Computed values

Q: What does r²SCAN+rVV10 give for a surface W atom (bonded to 10 W, and to C of the adsorbate; level with the adsorbate-free surface's top heavy atom; one of 4 alike) beside reacted CF3 (split into CF (on W) and 2 × F (on W)) on bare W(110) (coverage 0.88 per nm²) (remark: other products may be lower)?
A: The min. W-W bond distance is 2.65 Å, the maximum bond distance r_max(W–W) is 3.32 Å and the surface–adsorbate W–C bond length is 2.08 Å.